Calculated properties

| Compound | Space group | Case | Theory | Remark | Result |
|---|---|---|---|---|---|
| In3Sn | C2/m | - | r2SCAN | - | average electron speed at the Fermi level 10.64 10⁵ m/s |
| ordered W₀.₅Mo₀.₅N | P3̄m1 | -2% biaxial strain in the (0001) plane | PBE | - | average electron speed at the Fermi level 7.174 10⁵ m/s; mean in-plane stress (negative in compression) -14.93 GPa |
| LuPd₂ | I4/mmm | on the lattice of LuAg2 | LDA | doubtful | average electron speed at the Fermi level 4.125 10⁵ m/s |
| TaNbAsP | Imm2 | at 7.5 GPa | LDA | doubtful | average electron speed at the Fermi level 3.349 10⁵ m/s |
| ZrTe₂ | P3̄m1 | - | LDA | doubtful | average electron speed at the Fermi level 5.326 10⁵ m/s |
| CoFe | Pm3̄m | +3% uniaxial strain along [111] | RPBE | doubtful | average electron speed at the Fermi level 3.866 10⁵ m/s |
| Bi₂CuSn | Pm | - | LDA | doubtful | average electron speed at the Fermi level 8.622 10⁵ m/s |
| SnSiGe2 | Pmm2 | - | LDA | - | average electron speed at the Fermi level 10.39 10⁵ m/s |
| KLaH₂ | P3̄m1 | - | PBE | - | average electron speed at the Fermi level 2.784 10⁵ m/s |
| cubic ReO₃ | - | +1.5% biaxial strain in the (110) plane, other dimensions held | PW91 | - | average electron speed at the Fermi level 8.297 10⁵ m/s |
| Mg₃Sn | Pm3̄m | - | revPBE | doubtful | average electron speed at the Fermi level 9.522 10⁵ m/s |
| B11 TiAg | P4/nmm | - | PBE | doubtful | average electron speed at the Fermi level 2.538 10⁵ m/s |
| Ta₂AgAl | Pmmm | - | PBE | doubtful | average electron speed at the Fermi level 3.589 10⁵ m/s |
| BiSb | Pm3̄m | - | PBE | - | average electron speed at the Fermi level 12.67 10⁵ m/s |
| ZrN | P6₃/mmc | -1% uniaxial strain along [0001] | PBEsol | doubtful | average electron speed at the Fermi level 4.767 10⁵ m/s |
| SnGaGe₂ | Pmm2 | on the lattice of SnSiGe2 | LDA | - | average electron speed at the Fermi level 9.001 10⁵ m/s |
| ordered ZrSi₀.₅Ge₀.₅ | Pmmm | on the lattice of Ti2SiGe | r2SCAN | - | average electron speed at the Fermi level 6.447 10⁵ m/s |
| FeCoPt | I4mm | - | PBE | - | average electron speed at the Fermi level 3.105 10⁵ m/s; electron spin polarization in an energy window around EF -64.97 %; maximum atom-resolved spin moment 2.871 Bohr magnetons |
| 4H-Ag | P6₃/mmc | started as P63/mmc | WC | doubtful | average electron speed at the Fermi level 13.53 10⁵ m/s |
| MoTiN2 | P4/mmm | - | PBE | - | average electron speed at the Fermi level 5.448 10⁵ m/s |
| CdCoO₂ | R3̄m | - | PBE | - | average electron speed at the Fermi level 0.956 10⁵ m/s; electron spin polarization in an energy window around EF -98.49 %; maximum atom-resolved spin moment 2.585 Bohr magnetons |
| InBi | P4/nmm | -2.4% uniaxial strain along [001] | PBEsol+SOC | - | average electron speed at the Fermi level 4.796 10⁵ m/s |
| MgGePAs | R3m | - | PBE | doubtful | average electron speed at the Fermi level 3.186 10⁵ m/s |
| B2 IrAl | - | - | PBE | - | average electron speed at the Fermi level 4.387 10⁵ m/s |